Simulation summary

Within r2SCAN meta-GGA, TaNb2CrN2(100) (space group P4/nmm) (7.6 Å film) (remark: doubtful) is found to have a mean nearest-neighbour (NN) spacing of 2.078 Å, a film thickness (nucleus to nucleus) of 6.643 Å and a minimum interatomic distance of 1.953 Å.